Q: What does r²SCAN+rVV10 give for the reaction O-H* + RuO4 → O-RuO3(OH)* on OH-terminated monoclinic HfO2(-111) (2.3 terminal and 2.3 bridging OH nm⁻²) (1.31 nm² cell) (remark: other bonds change too; the reference surface relaxed to a lower form; the surface rearranged as it relaxed)?
A: The r(H–O) for the bond formed, product structure is 0.97 Å and the r(Ru–O) for the bond formed, product structure is 1.85 Å.

Task: estimate the r²SCAN+rVV10 result for the reaction C4H9S* → C4H8 + S* + H* at a full inhibitor layer of butanethiol (bound by BuSH → C4H9S* + ½ H2; 5.3 per nm²) on W(110) + (2×1)-O(3-fold hollow) at θ = 1/2 (1.70 nm² cell).
Answer: r(H–O) for the bond formed, product structure 0.97 Å

Q: What does r²SCAN+rVV10 give for the reaction Ru(EtCp)* + H2 → RuH(EtCp)* + H* (with that H on an atom that held the fragment) on a-Ta2O5 at 4.7 OH nm⁻² with surface-bound O-Ru(EtCp)* from the Ru(EtCp)(pyrrolyl) + O-H* ligand-exchange step with pyrrole elimination (1.27 nm² cell) (remark: one patch of a glass that a learned potential made; the slab has a lower form)?
A: The r(H–O) for the bond formed, product structure is 1.01 Å and the r(Ru–H) for the bond formed, product structure is 1.58 Å.

Q: What does r²SCAN+rVV10 give for the reaction Ru(chd)(CO)2* + H2 → RuH(chd)(CO)2* + H* (with that H on an atom that held the fragment) on TiN(111), with a full layer of O in the places of the next N, and H on one O in three, carrying the product of Ru(chd)(CO)3 → Ru(chd)(CO)2* + CO (0.93 nm² cell) (remark: other bonds change too)?
A: The r(H–O) for the bond formed, product structure is 1.05 Å and the r(Ru–H) for the bond formed, product structure is 1.68 Å.

Q: What does r²SCAN+rVV10 give for the reaction MoO2Br* + H2 → MoHOBr(OH)* on AlN(0001) with θ(NH2) = 0.75 and θ(NH3) = 0.25 on top-layer Al, holding the chemisorbed fragment from N-H* + MoO2Br2 → N-MoO2Br* + HBr (1.00 nm² cell) (remark: the polar slab has an unscreened field; the precursor's own reaction is doubtful; the reference surface relaxed to a lower form)?
A: The r(H–O) for the bond formed, product structure is 0.96 Å and the r(Mo–H) for the bond formed, product structure is 1.75 Å.

Task: estimate the r²SCAN+rVV10 result for the reaction Ru(EtCp)* + H2 → RuH(EtCp)* + H* (with that H on an atom that held the fragment) on methylated amorphous SiO2 (a model of SiOCH), with 2.8 Si-CH3 and 1.4 OH per nm², carrying the product of O-H* + Ru(EtCp)(NC4H4) → O-Ru(EtCp)* + pyrrole (1.45 nm² cell) (remark: one patch of a glass that a learned potential made; the reference surface relaxed to a lower form; the slab may have a lower form).
Answer: r(H–O) for the bond formed, product structure 0.99 Å and r(Ru–H) for the bond formed, product structure 1.69 Å

Task: estimate the r²SCAN+rVV10 result for the reaction hexyne → C6H9* + H* (by C-H scission; hexyne = 3-hexyne) on non-crystalline RuO2 skin on Ru(0001) carrying 3.8 OH groups per nm² (native oxide of ruthenium, modelled) (1.57 nm² cell) (remark: one patch of a glass that a learned potential made).
Answer: r(H–O) for the bond formed, product structure 0.98 Å

Task: estimate the r²SCAN+rVV10 result for the reaction O-H* + MoO2Cl2 → O-MoOCl2(OH)* on hydroxylated hexagonal La2O3(0001), with 10.0 OH per nm² (1.20 nm² cell) (remark: other bonds change too; the slab has a lower form; the surface has many forms, and lower ones may exist).
Answer: r(H–O) for the bond formed, product structure 0.97 Å and r(Mo–O) for the bond formed, product structure 1.80 Å

Q: What does r²SCAN+rVV10 give for the reaction Mo(CO)2(NO)* + H2 → MoH(CO)2(NO)* + H* (with that H on an atom that held the fragment) on amorphous TiO2 with 4.1 OH per nm², carrying the product of O-H* + Mo(MeCp)(CO)2(NO) → O-Mo(CO)2(NO)* + MeCpH (1.46 nm² cell) (remark: one patch of a glass that a learned potential made)?
A: The r(H–O) for the bond formed, product structure is 0.96 Å and the r(Mo–H) for the bond formed, product structure is 1.90 Å.

Q: What does r²SCAN+rVV10 give for the reaction Si-H* + MoO2(acac)2 → Si-(MoO2(acac)2·H)* (MoO2(acac)2 = bis(acetylacetonato)dioxomolybdenum) on Si(100)-(2×1), with one H on each dimer atom (2.36 nm² cell) (remark: the path was followed in a higher electronic state)?
A: The r(H–O) for the bond formed, product structure is 0.97 Å and the r(O–Si) for the bond formed, product structure is 1.62 Å.

Q: What does r²SCAN+rVV10 give for the reaction Mo(CO)3(cht·H)* + H2 → MoH(CO)3(cht·H)* + H* (with that H on an atom that held the fragment) on amorphous WO3 with 4.1 OH per nm² (a model of tungsten's native oxide), carrying the product of O-H* + Mo(cht)(CO)3 → O-Mo(CO)3(cht·H)* (1.46 nm² cell) (remark: a product has no bond to the surface, and might desorb; one patch of a glass that a learned potential made; other bonds change too; the precursor's own reaction is doubtful)?
A: The r(H–O) for the bond formed, product structure is 0.98 Å and the r(Mo–H) for the bond formed, product structure is 1.75 Å.